Computed values

At the r2SCAN+SOC level, MoReS6 (P4/m) (at 4 GPa) shows a near-Fermi-level density of states (DOS, window half-width ≈ 0.2 eV) of 0.326 states/eV per atom.
According to LDA, Mg1 O6 Re1 Sr2 (No. 225) has a near-Fermi-level density of states (DOS, window half-width ≈ 0.2 eV) of 0.418 states/eV per atom and a maximum spin magnetic moment on a single atom of 0.000 μB.